First-principles data

Calculations on a Zn atom (with a share of the trapped electrons; neighbours O at 1.91, 2.00 and 2.36 Å; nearest metal Zn at 2.50 Å; 1.67 Å from the defect) at an O vacancy holding one H (charge -1; as H on metal; the missing O was bonded to 1 In, 1 Ga and 2 Zn; nearest metals Zn at 1.7 Å, Zn at 1.8 Å, Ga at 1.8 Å, In at 2.6 Å and Zn at 3.3 Å) in amorphous InGaZnO4 (cooled at 270 K/ps) with LAK ΔSCF on r2SCAN geometries (remark: not checked against measurements; a learned potential made the glass; it may ionize in a larger cell; metals trap two of the electrons, and in HSE06 such forms are almost never as stable as charge +1; without the cell's charged background, about 0.2 eV higher per unit of positive charge) yield a Zn 2p XPS binding energy shift vs. the mean over Zn atoms in the defect-free film of -0.34 eV.